Calculated properties

At the PBEsol+SOC level, ErPtP [F4̄3m] shows a theoretical energy gap of 0.00 eV.